Calculated properties

With PBEsol, we obtain for Fe3Co6GeSi2 (space group P-3m1, #164) a net spin moment of 1.4 μB/atom.
With PET-OMAD-S (machine-learned potential), we obtain for LaPd2Sb2 (space group P4/nmm, #129) (strained +1.12% in shear between [110] and [001]) (remark: doubtful: the cells may differ in a second way, such as a distortion that only some of them made, so their differences needn't come from the stated change) an energy difference ΔE with respect to the unstrained lattice of -0.690 meV atom⁻¹ and a shear stress component of 0.423 GPa.